Computed values

Crystal	Symmetry	Case	Functional	Substitution energy E_sub [eV]
BaCaLa2Rh	P2/m	Sr_Ca center, 1 in 6	PET-OMAD-S (machine-learned potential)	0.29
Ag2InAsTe4	I-4	Bi_As center, 1 in 4	r2SCAN meta-GGA	-0.69